TaNbAsP (Imm2), neutral As-on-P antisite, 36-atom cell, from the pure elements by MACE-MPA-0 (machine-learned potential) => E_f 0.74 eV
Ba2Mg3HfZrCo2 (Pm) by PET-OMat-S (machine-learned potential) => mean atomic volume 25.3 A^3/atom
MgSiP2O8 (Amm2), neutral native O interstitial (O_{i}), supercell of 24 atoms by HSE06 => computed energy separation between the highest filled and lowest empty states 3.010 eV
niobium arsenide NbAs (I41md) by PBE (remark: doubtful: it includes the strain energy of another functional's geometry) => formation energy per atom -0.66 eV/atom